{"formula": "LiEuF3", "sg": "Pm-3m", "xc": "r2SCAN shifted to the HSE06 gap", "photon energy hν at the 10 per micron onset of direct absorption [eV]": 4.89, "α_dir(589 nm) [per μm]": 0.00, "η_max of an ideal 0.5 μm thick solar cell (direct transitions only) [%]": 1.1}
{"formula": "IOCl", "sg": "P21/c", "xc": "r2SCAN + spin-orbit coupling", "valence-band spin splitting Δ_v [meV]": 0.00, "spin-splitting coefficient α_VB [eV Å]": 0.00, "conduction-band spin splitting Δ_c [meV]": 0.00, "SOC-induced spin-splitting parameter α (conduction band) [eV Å]": 0.00}
{"formula": "C4H7CuNO5", "sg": "P21/c", "xc": "r2SCAN+rVV10", "average electron effective mass [m₀]": 7.30}
{"formula": "Sr2YbSbO6", "sg": "P21/c", "xc": "r²SCAN", "size of the spin moment per ytterbium atom with spin-orbit interaction included [μ_B]": 0.86, "total spin mag. moment incl. SO coupling [μB per formula unit]": 0.91}